| Crystal | Space group | Case | Functional | Remark | Isotropic ⁷³Ge hyperfine constant [MHz] | ⁷³Ge anisotropic hf coupling A_aniso (A∥ = A_iso + 2A_aniso) [MHz] |
|---|---|---|---|---|---|---|
| diamond cubic Si | Fd-3m | Ge on Si's site next to interstitial Co, charge +1, spin 1, about C2v symmetry, nucleus: Ge with 4 Si at 2.39 to 2.43 Å and 1 Co at 2.77 Å, part of the defect, 2.77 Å from the atom with the most spin | HSE06 | the isotropic part lacks core polarization | -4.04 | 0.20 |
| diamond-cubic germanium | - | divacancy (V2), at the measured lattice, charge -3, spin 1/2, about C1 symmetry, nucleus: Ge with 3 Ge at 2.49 to 2.53 Å, 4.28 Å from the atom with the most spin | HSE06 | probably depends on the cell's size; sensitive to the k-mesh; rough, as it's sensitive to the k-mesh; the isotropic part lacks core polarization | 42.9 | 1.46 |
| wurtzite aluminum nitride | - | substitutional Ge impurity at the N site, charge 0, spin 1/2, about C1 symmetry, nucleus: Ge with 4 Al at 2.24 to 2.28 Å, part of the defect and with the most spin | HSE06 | the isotropic part lacks core polarization | 14.0 | -31.9 |
| alpha-Al2O3 | R-3c | Ge on Al's site, charge 0, spin 1/2, about C3 symmetry, nucleus: Ge with 6 O at 1.97 to 2.12 Å, part of the defect and with the most spin | DD-PBE0 on HSE06 geometries | this charge is never the stable one; the isotropic part lacks core polarization | -1680 | -0.59 |
| beta-Si3N4 | P63/m | Ge on Si's site, charge -1, spin 1/2, about Cs symmetry, nucleus: Ge with 4 N at 1.88 to 1.92 Å, part of the defect and with the most spin | HSE06 | this charge is never the stable one; the isotropic part lacks core polarization | -627 | -9.98 |
| argutite (germanium dioxide) | - | substitutional N impurity at the O site, charge 0, spin 1/2, about C2v symmetry, nucleus: Ge with 5 O at 1.88 to 1.89 Å and 1 N at 1.93 Å, 1.93 Å from the atom with the most spin | HSE06 | the isotropic part lacks core polarization | 15.1 | 0.45 |
| alpha-quartz silica | No. 154 | complex of a substitutional Ge impurity at the Si site and a substitutional Ge impurity at the Si site, charge -1, spin 1/2, about C1 symmetry, nucleus: Ge with 4 O at 1.72 to 1.75 Å, part of the defect, 2.87 Å from the atom with the most spin | DD-PBE0 on HSE06 geometries | this charge is never the stable one; the isotropic part lacks core polarization | 8.84 | 0.48 |
| zinc-blende SiGe | - | silicon–germanium divacancy, an ordered alloy, charge +1, spin 1/2, about Cs symmetry, nucleus: Ge with 4 Si at 2.38 to 2.44 Å, 5.97 Å from the atom with the most spin, mean of 2 alike | PBEsol on HSE06 geometries | the isotropic part lacks core polarization | -7.61 | -1.27 |
| 4H-silicon carbide | - | complex of a C-site vacancy and a substitutional Ge impurity at the Si site, 4H polytype, charge -1, spin 1/2, on the hexagonal site of C and the hexagonal site of Si, about C1 symmetry, nucleus: Ge with 3 C at 1.99 to 2.02 Å, part of the defect, 2.97 Å from the atom with the most spin | r2SCAN on HSE06 geometries | the isotropic part lacks core polarization | -64.6 | -4.16 |
| wurtzite gallium nitride | No. 186 | substitutional Ge impurity at the N site, charge +2, spin 3/2, about C3v symmetry, nucleus: Ge with 4 Ga at 2.39 to 2.41 Å, part of the defect and with the most spin | PBEsol on HSE06 geometries | the isotropic part lacks core polarization | 3.18 | -0.18 |